Compound  Symmetry  Case  Functional  Remark  Ionization energy [eV]
RhPoBr  -  sheet  TM  -  5.1
Pt2SSe3  Cm, no. 8  2D form, thickness of 2 layers  r2SCAN+D3(BJ)  doubtful  5.6
magnesium hafnium titanium nitride (Mg3Hf2TiN6)  C2/m, no. 12  (1 0 0)-oriented surface, 6.6-Å-thick slab  TASK  -  3.5
AuAsO4  I-4  (100) surface, 6.0 Å film  PBEsol  -  7.6
lanthanum rhenium oxide (La2ReO5)  I4/m, no. 87  (1 0 0)-oriented surface, 8.9-Å-thick slab  PBEsol  -  2.9
vanadium tin sulfide (VSnS4)  Pmn21, no. 31  2D form, 1-layer  HSE06+D3(BJ)  doubtful  6.7
AlAs3BGa  Imm2, no. 44  (1 0 0)-oriented surface, 3.8-Å-thick slab  HISS  -  5.7
BrF3PdRb2  Amm2, no. 38  (1 1 0)-oriented surface, 7.2-Å-thick slab  vdW-DF-C09  doubtful: the cells may differ in a second way, such as a distortion that only some of them made, so their differences needn't come from the stated change  4.8